Calculated properties

Crystal, Space group, Case, Theory, Remark, ΔE_sub [eV]
lisiguangite (CuPtBiS3), -, "chlorine substitutional on sulfur (next to 1 Cu and 2 Pt), substituted fraction x = 1/24", r2SCAN+SOC, doubtful: it includes the strain energy of another functional's geometry, 0.64
NaCuHf2Se5, P21/m, "Mg substituting for Cu, 1 in 4", PET-OMat-S (machine-learned potential), -, -0.61
Ba6PtSb2, P31m, "indium substitutional on antimony, substituted fraction x = 1/6", r2SCAN+SOC, doubtful: it includes the strain energy of another functional's geometry, 1.76
KO2Cl, Cmcm, "selenium substitutional on chlorine, substituted fraction x = 1/8", DFT-HSE06, -, -1.76
Mn2IrCo2PtAl2, P-4m2, "ruthenium substitutional on iridium, substituted fraction x = 1/4", DFT (LDA), doubtful: it includes the strain energy of another functional's geometry, 0.58
RhCuSe4, P2/m, "iron substitutional on copper, substituted fraction x = 1/4", DFT-PBEsol, doubtful: this method may have relaxed the cell to another structure than the given one, 0.01
Pb8SSe6Te, Cmmm, "Sb substituting for Se (site 2 of 2), 1 in 12", DFT-PBEsol, -, 1.75
Hf2ZrTi3N6, P3m1, "tantalum substitutional on hafnium (site 2 of 2), substituted fraction x = 1/8", DFT-PBEsol, -, 0.90
ordered Ga1.5Al0.5NP, Amm2, "boron substitutional on aluminum, substituted fraction x = 1/4", MACE-MPA-0+D3(BJ) (machine-learned potential), -, 2.25
ordered Ta0.5Nb0.5SiP, P4mm, "carbon substitutional on phosphorus (next to 4 Nb, 4 P and 1 Ta), substituted fraction x = 1/16", DFT-HSE06, -, 3.62
GaAlNP, Pmc21, "sulfur substitutional on nitrogen, substituted fraction x = 1/8", WC, doubtful: it includes the strain energy of another functional's geometry, 0.33
Ta10Ge7, P-31m, "indium substitutional on germanium (6-fold site), substituted fraction x = 1/14", r2SCAN+SOC, -, 2.58
Ga3AlN3P, R3m, "arsenic substitutional on nitrogen, substituted fraction x = 1/12", DFT-r2SCAN, -, 1.26
CV2, P-3m1, "magnesium substitutional on vanadium, substituted fraction x = 1/18", DFT-PBEsol, -, 2.52
rock salt scandium monosulfide, Fm-3m, "rhenium substitutional on scandium, substituted fraction x = 1/16", mBEEF, doubtful: it includes the strain energy of another functional's geometry, 4.96
RbInBiH, R3m, "antimony substitutional on bismuth, substituted fraction x = 1/8", DFT (LDA), doubtful: it includes the strain energy of another functional's geometry, -0.23